First-principles data

[PBE0-D3(BJ)] gaseous ScCp2(SH): permanent electric dipole moment = 3.19 D, HOMO energy, E_HOMO = -6.59 eV, computed HOMO–LUMO gap = 4.99 eV, zero-point energy (ZPE) = 468.2 kJ mol⁻¹, S⦵(298 K) = 453 J/(mol K), harmonic wavenumber of the strongest infrared band = 810 cm-1
[LC-ωPBE-D3(BJ)/SMD//B3LYP-D4] the aqueous cleavage of the Sn-O bond of Sn(CH3)(OH)2-OSn(OH)2CH3 (a cluster model of a tin-oxo resist) by H3PO4, 3 further explicit waters, etchant at 1 mol/L, an alternative to the lowest path found, a path on which the metal first binds the new group (remark: this method missed its lab check; rough, as a constrained structure stands in for a saddle; the metal has fewer neighbors than in many solids, so may react far more easily than its film; the metal may hold too few waters; ωB97M-V's barriers on metals are below measured ones; forms with a further bridge, which can be much lower, were left out): ΔG‡(25 °C, largest rise from reactants or any earlier minimum) = 33.2 kJ mol⁻¹
[HSE06] a Ga vacancy with added 2 H near the interface of amorphous HfO2 on amorphous InGa3Zn2O8, 3.0 Å into the amorphous InGa3Zn2O8 from interface 1 (remark: one site in one model; shallow levels aren't counted; the passivant doesn't stay bonded at the defect; includes a wider rearrangement of the stack): q(E_F = E_VBM), a-InGa3Zn2O8 = 2 e, stable charge q with the Fermi energy at the amorphous InGa3Zn2O8 conduction-band edge = -1 e
[PBEsol] wurtzite ZnO (P63mc), F migration by the interstitial mechanism, path: the lowest for long-range travel within one plane, charge -1 (remark: a rival form or path lies close; not checked against measurements): lowest principal value of the elastic dipole difference, saddle point minus orientation-averaged ground state (positive = expansive) = -0.7 eV, intermediate principal component of the activation elastic dipole, saddle point minus orientation-averaged ground state (positive if it expands the crystal) = 0.2 eV, largest principal value of the saddle-point elastic dipole tensor relative to the orientationally averaged ground-state dipole tensor (positive for lattice expansion) = 3.9 eV
[r²SCAN+rVV10] Zn-doped m-ZrO2 (P21/c), 9.38 cat% Zn, with 4.69% compensating O vacancies, stress-free, one quasi-random Zr29Zn3O61 cell (remark: not checked against measurements): B_VRH = 180 GPa, isotropic aggregate shear modulus, (G_V + G_R)/2 = 78 GPa
[B2GP-PLYP-D3(BJ)//ωB97X-D3(BJ)] gas-phase dissociative electron attachment e⁻ + Rh(acac)(C4H6) → Rh(C4H6) + acac⁻, acac: acetylacetonato, ligand: butadiene (remark: not checked against measurements): thermochemical threshold E_th(0 K) = 1.88 eV
[HSE06] non-crystalline In–Ga–Zn oxide with [In]:[Ga]:[Zn] = 2:3:1, O vacancy holding one H (charge 0; as H on metal; the missing O was bonded to 1 In and 2 Ga; nearest metals Ga at 1.8 Å, Ga at 1.9 Å, In at 2.2 Å, Ga at 3.5 Å and Ga at 3.8 Å) (remark: not checked against measurements; a learned potential made the glass): energy relative to the average of the states with one more and one fewer electron (positive means this form is never stable) = 1.31 eV
[r²SCAN-D4//ωB97X-D3(BJ)] electron-impact cracking of C2HF3 gas to C2F3⁺ + H + 2e⁻, parent molecule: trifluoroethylene (remark: a ground state's spin is unsure): thermochemical threshold E_th(0 K) = 14.49 eV
[r²SCAN ΔSCF] anatase titanium(IV) oxide, N incorporated on the O sublattice adjacent to N incorporated on the O sublattice, charge +2, atom: O with 3 Ti at 1.87 to 1.96 Å, 2.8 Å from the defect (remark: such values missed their lab check): E_B(O 1s) − E_B(O 1s, perfect crystal) = 0.54 eV, initial-state contribution to the O 1s core-level shift relative to the perfect crystal = 0.44 eV, ΔE_B(O 1s) due to final-state effects (vs. the pristine host) = 0.10 eV
[r²SCAN + T-matrix and Boltzmann transport] zinc-blende aluminium antimonide, O incorporated on the Sb sublattice, charge -1, O relaxed off the site, no free-carrier scattering, 1e20 defects/cm³ (remark: this method missed its lab check on dopants that give free carriers; the defect's scattering is probably a little low): thermal conductivity (lattice part, 200 K) = 13.7 W/mK, thermal conductivity (lattice part, 400 K) = 9.64 W/mK, thermal conductivity (lattice part, 600 K) = 7.70 W/mK
[CCSD(T)//PBE0-D3(BJ)] gas-phase reaction SiBr2I2 → SiBr2 + I2 (remark: not checked against measurements): Δ_rH(298 K) = 279.0 kJ mol⁻¹
[HSE06 on r²SCAN geometries] am-InGaZnO4, In atom (bonded to 6 O; 3.10 Å from the defect) at interstitial H (charge +1; as a hydroxyl; nearest metals Ga at 2.4 Å, Zn at 2.5 Å, In at 2.7 Å, Ga at 2.8 Å and In at 3.1 Å) (remark: such values missed their lab check, which had only other elements; a learned potential made the glass): C_Q(¹¹⁵In) = -252 MHz
[ωB97M-V//PBE0-D3(BJ)] the gas-phase reaction HfCp2Me2 + HF → HfCp2MeF + CH4 (remark: not checked against measurements; the reactants first form a complex; the barrier from the reactants' complex may be much higher): single-step enthalpy of the transition state relative to separated reactants at 298 K = -0.4 kJ mol⁻¹, one-step Gibbs free energy barrier at 298 K and 1 bar relative to the separated reactants = 45 kJ mol⁻¹, one-step Gibbs free energy barrier at 500 K and 1 bar relative to the separated reactants = 76 kJ mol⁻¹, one-step Gibbs free energy barrier at 700 K and 1 bar relative to the separated reactants = 107 kJ mol⁻¹
[rev-vdW-DF2] Co(iPr-dad)2 adsorbed on Si-terminated CoSi2(111) precovered with 4.0 I per nm², 1.49 nm² cell, iPr-dad: 1,4-diisopropyl-1,4-diazabutadiene: Bader charge on the adsorbate (net) = 0.35 e, work function change upon adsorption, ΔΦ = -1.00 eV, top harmonic vibrational frequency of the adsorbed species = 3108 cm-1
[r²SCAN+rVV10] Ge(001)-(2×1)-H surface with the in-plane lattice strained +1.5% from its unstrained value, reaction H* + H* → H2(g) (recombinative desorption) at neighbouring atoms of two dimers in one row (Ge-H and Ge-H), 2.64 nm² cell: change in activation barrier due to zero-point energy = -0.10 eV, ΔE_ZPE of the reaction, with the products at infinite separation = -0.13 eV
[a mean-field microkinetic model on optB88-vdW//rev-vdW-DF2 (worse than guessing on published processes)] thermal ALD of TiSi2 on Si-terminated C54-TiSi2(111) from Ti(N(CH3)2)2Cl2, then SiCl4, then H2, doses: 10 Pa for 2 s then 100 Pa for 10 s then 100 Pa for 10 s, with 5 s purges (remark: this model missed its lab check; growth from the precursor alone may be false; the model has no sink for the precursor's carbon, so any that stays limits growth; saturation is unsure, as dense layers rebuild the surface; no growth of TiSi2, with solid TiN favoured; that may be false, as this functional puts deposition too far uphill; the precursor alone deposits more if its residues can form a compound): net GPC (Si, 400 °C) = 0.033 atoms/nm², net GPC (Ti, 400 °C) = 0.032 atoms/nm²